{"compound": "In3P2As", "space_group": "Imm2", "system": "(100) surface plane, 4.2 Å thick film", "method": "HSE06@PBE", "E_vac − E_VBM [eV]": 5.64}
{"compound": "ordered KTa0.5Nb0.5O3", "space_group": "P4/mmm", "measured": "KTa0.5Nb0.5O3 (alloy): band gap 3.6 eV", "method": "DFT-r2SCAN", "calculated widest band gap in the vicinity of the Fermi level [eV]": 2.234, "calculated HOMO-LUMO energy gap ΔEHL [eV]": 2.234}
{"compound": "WSTe", "space_group": "R3m", "system": "sheet, number of layers: 3", "method": "DFT-r2SCAN", "remark": "doubtful", "work function Φ [eV]": 5.94}
{"compound": "ordered In0.75Ga0.25N", "space_group": "Pm-3m", "method": "DFT-PBEsol", "remark": "doubtful: the cell and its end members may not have kept one structure", "mixing energy relative to GaN and InN in the Fm-3m structure [meV per atom]": 77.34}
{"compound": "SrCaSi", "space_group": "Pnma", "method": "DFT-PBE", "calculated electronic band gap [eV]": 0.43}
{"compound": "gallium-I", "system": "(010) surface plane, 11.6 Å thick film", "measured": "bulk Ga (Cmce): band gap 0 eV (a metal, no gap)", "method": "PBE+D3(BJ)", "calculated electronic band gap [eV]": 0.00}
{"compound": "CuNi3Zn4", "space_group": "I4/mmm", "method": "PET-OMat-S (machine-learned potential)", "B0 [GPa]": 140}
{"compound": "PdSeS", "space_group": "P21/c", "system": "neutral antisite palladium on the selenium sublattice (Pd(Se)), 24-atom supercell", "method": "rVV10", "average outward displacement of the defect's nearest neighbors [angstrom]": -0.126, "maximum host-atom displacement Δr_max [angstrom]": 0.485}
{"compound": "HfZrC2", "space_group": "P4/mmm", "method": "DFT-r2SCAN", "cell volume per atom [Å^3/atom]": 12.8}
{"compound": "PtPdSi2", "space_group": "Pmn21", "method": "DFT-PBE", "remark": "doubtful: it includes the strain energy of another functional's geometry", "E_f [eV per atom]": -0.58}
{"compound": "MgZnO2", "space_group": "Pmmn", "system": "(100) surface, 4.6 Å film", "method": "revTPSS", "work function Φ [eV]": 4.54}
{"compound": "aluminum chloride", "space_group": "C2/m", "system": "sheet, number of layers: 1", "method": "DFT (LDA)", "E_vac − E_VBM [eV]": 7.74}